{"formula": "CaSc2Co9", "sg": "R-3m", "xc": "DFT-r2SCAN", "mean Bader basin volume (Ca) [Å³]": 12.0, "mean Bader basin volume (Sc) [Å³]": 10.8, "mean Bader basin volume (Co) [Å³]": 14.6}
{"formula": "CaIrSn2", "sg": "Cmcm", "xc": "DFT-r2SCAN", "nearest neighbours (Ir–Sn) [Å]": 2.73, "nearest neighbours (Ca–Ir) [Å]": 3.03}
{"formula": "CeEu3O6", "sg": "R-3", "xc": "DFT-r2SCAN", "states at the Fermi level per eV per atom of its element (Ce 5d)": 0.045, "states at the Fermi level per eV per atom of its element (Ce 4f)": 0.23, "states at the Fermi level per eV per atom of its element (Eu 5d)": 0.034, "states at the Fermi level per eV per atom of its element (Eu 4f)": 3.46, "states at the Fermi level per eV per atom of its element (O 2p)": 0.078}
{"formula": "La6CoIn2", "sg": "C2/m, #12", "xc": "DFT-r2SCAN", "density [g/cm³]": 6.51}
{"formula": "AcBeZrN3", "sg": "P21/m, #11", "xc": "DFT-r2SCAN", "electrons per atom (filled shells, Ac 6d)": 1.3, "band centre from the valence band top (filled shells, Ac 6d) [eV]": -2.61, "electrons per atom (filled shells, Ac 5f)": 0.4, "band centre from the valence band top (filled shells, Ac 5f) [eV]": -1.93, "electrons per atom (filled shells, Zr 4d)": 2.0, "band centre from the valence band top (filled shells, Zr 4d) [eV]": -2.74}
{"formula": "Hf4Ni3P8", "sg": "P-4m2, #115", "xc": "DFT-r2SCAN", "volume [Å³/atom]": 14.8}
{"formula": "SrSn2S3", "sg": "P21/c, #14", "xc": "r2SCAN+rVV10", "hole mass (along b) [m_e]": 0.25, "hole mass (at 18° from [101]) [m_e]": 0.30, "hole mass (along [10−1]) [m_e]": 0.42}
{"formula": "Ni5PtSn2", "sg": "I4/mmm, #139", "xc": "DFT-r2SCAN", "resistivity times mean free path along worst axis [×10⁻¹⁶ Ω m²]": 33.9}
{"formula": "CdGeN2", "sg": "I-42d, #122", "xc": "DFT-r2SCAN", "bulk modulus [GPa]": 163}
{"formula": "Cs5FeO4", "sg": "P21/c, #14", "xc": "DFT-HSE06", "theoretical least direct gap [eV]": 3.00}
{"formula": "BaCa4Mg2", "sg": "Cmmm", "xc": "DFT-r2SCAN", "nearest neighbours (Mg–Mg) [Å]": 3.00, "nearest neighbours (Ca–Mg) [Å]": 3.46, "nearest neighbours (Ba–Mg) [Å]": 4.06}
{"formula": "CoZr6Br15", "sg": "Im-3m, #229", "xc": "DFT-HSE06", "theoretical band gap [eV]": 1.69}
{"formula": "Hf4PtZn3", "sg": "Pmm2", "xc": "DFT-r2SCAN", "permittivity at 633 nm (ε1)": -3.6, "permittivity at 633 nm (ε2)": 13}
{"formula": "C19H14FNO2", "sg": "P-1", "xc": "r2SCAN+rVV10 shifted to the HSE06 gap", "onset of direct absorption at 1 per μm [eV]": 3.32, "theoretical onset above band gap [eV]": 0.04, "onset of direct absorption at 10 per μm [eV]": 3.33, "direct absorption at 589 nm [per μm]": 0.00, "efficiency of an ideal solar cell 0.5 μm thick by direct absorption [%]": 2.0}
{"formula": "(NH4)2VF5", "sg": "Pnma", "xc": "r2SCAN+U+rVV10", "theoretical least direct gap [eV]": 2.05}
{"formula": "Ba2Mg6ZnIn", "sg": "R-3m, #166", "xc": "DFT-r2SCAN", "interband ε2 (0.5 eV)": 31, "interband ε2 (0.75 eV)": 49, "interband ε2 (1 eV)": 46, "interband ε2 (1.25 eV)": 36, "interband ε2 (1.5 eV)": 32, "interband ε2 (2 eV)": 22}
{"formula": "YIr2Si", "sg": "I41/amd, #141", "xc": "DFT-r2SCAN", "elastic constant (C11) [GPa]": 284, "elastic constant (C12) [GPa]": 126, "elastic constant (C13) [GPa]": 143, "elastic constant (C33) [GPa]": 316, "elastic constant (C44) [GPa]": 56.5, "elastic constant (C66) [GPa]": 105}
{"formula": "Fe2RhIr", "sg": "P4/mmm, #123", "xc": "r2SCAN + SOC", "orbital moments (spins along c, Fe) [μB]": 0.066, "orbital moments (spins along [1 −1 0], Fe) [μB]": 0.068}
{"formula": "ThCoC2", "sg": "Amm2, #38", "xc": "DFT-r2SCAN", "electrons per atom (filled shells, C 2p)": 3.1, "band centre from the Fermi level (filled shells, C 2p) [eV]": -5.18}
{"formula": "LaYPTe", "sg": "R3m, #160", "xc": "r2SCAN+rVV10", "wavelength (dip in reflectance) [nm]": 520, "reflectance (dip in reflectance) [%]": 24}
{"formula": "AlCrTiO6", "sg": "P42nm, #102", "xc": "DFT-HSE06", "sizes of the largest moments within atomic spheres (Cr) [μB]": 1.06}
{"formula": "La5GdN6", "sg": "P1, #1", "xc": "DFT-r2SCAN", "magnetic moment [μB/atom]": 0.58}
{"formula": "FeI2Br", "sg": "Imm2", "xc": "r2SCAN+U+rVV10", "electron mass (along a) [m_e]": 0.95, "electron mass (along c) [m_e]": 1.1, "electron mass (along b) [m_e]": 7.7}
{"formula": "NbMo3B4", "sg": "Amm2, #38", "xc": "DFT-r2SCAN", "permittivity at 633 nm (ε1)": -2.1, "permittivity at 633 nm (ε2)": 19}